Calculated properties

formula  symmetry  case  functional  density of states within about 0.2 eV of the Fermi level [states/eV per atom]  mean Fermi velocity [10⁵ m/s]
trigonal AlAuAg₂  No. 156  at 2.5 GPa  DFT (PBEsol)  0.195  10.72